{"formula": "the reaction SiH2I2* → SiHI2* + H* on Si-terminated MnP-type RhSi(011) (axes b < a < c) precovered with 8.2 I per nm²", "case": "1.58 nm² cell", "xc": "RPBE//rev-vdW-DF2", "remark": "not checked against measurements; the layer rearranges into a higher form than its reference, and a lower one may exist", "reaction energy (each species adsorbed separately) [eV]": 2.53}
{"formula": "AlBrI* → AlI* + Br* step on Al-terminated D0₂₃-ZrAl₃(110)", "xc": "rev-vdW-DF2", "remark": "this method puts whole depositions too far uphill", "reaction energy (each species adsorbed separately) [eV]": 0.10}